First-principles data

1. Hf5TaC6 [No. 12], neutral Hf-site vacancy (VHf), 2a position, fractional coordinates 0, 0, 0, hafnium-rich environment: r2SCAN unrelaxed E_form 9.06 eV, net magnetic moment change Δμ 0.0 Bohr magnetons
2. CrB-type HfAl [Cmcm], neutral Al vacancy, Al-rich: r2SCAN unrelaxed E_form 3.01 eV
3. Ba2Zn4GaSi3 [No. 115], neutral Ba-site vacancy (VBa), barium-rich environment: r2SCAN unrelaxed E_form 3.87 eV
4. HfTi5N5 [No. 12], neutral N-site vacancy (VN), Wyckoff position 2b (0, 0.5, 0), in the N-rich limit: r2SCAN unrelaxed E_form 3.54 eV, net magnetic moment change Δμ 0.3 Bohr magnetons
5. Zn2Sc2O5 [No. 160], neutral Zn-site vacancy (VZn), 3a position, fractional coordinates 0, 0, 0, zinc-rich environment: r2SCAN unrelaxed E_form 7.10 eV, net magnetic moment change Δμ 2 Bohr magnetons
6. LaSiBO5 [P31], neutral La vacancy, La-rich: r2SCAN unrelaxed E_form 17.05 eV, net magnetic moment change Δμ 1 Bohr magnetons
7. alpha-quartz-type GaAsO4 [No. 152], neutral As-site vacancy (VAs), arsenic-rich environment: r2SCAN unrelaxed E_form 13.08 eV, net magnetic moment change Δμ 1 Bohr magnetons
8. Nb5Ge3 [I4/mcm], neutral Nb vacancy, site 4c at 0 0 0, Nb-rich: r2SCAN unrelaxed E_form 2.67 eV, net magnetic moment change Δμ 0.0 Bohr magnetons